DFT results

Compound, Space group, System, Functional, Remark, Result
CoNb4Si, "P4/mcc, tetragonal", -, DFT (r2SCAN), -, unit-cell edge length a 6.183 Å; c 5.002 Å
wurtzite GaN:Zn (6.25% of cation sites) with compensating N vacancies (2.08% of N sites), -, "no applied stress, one SQS realization with cell contents Ga45Zn3N47", r2SCAN+rVV10, not checked against measurements, cell parameter a 3.189 Å; lattice parameter c 5.188 Å